Computed values

Compound & System & Theory & Closest N(ads)–Mo(surf) contact [angstrom] & Largest C-C bond length inside the adsorbate [angstrom] & C–N bond length in the adsorbate [angstrom] \\
\hline
(CH3)3CNH2 adsorbed on Mo(110) already carrying 5.3 I adatoms per square nanometre & simulation cell of 1.12 nm² in the surface plane & rev-vdW-DF2 & 2.42 & 1.54 & 1.52 \\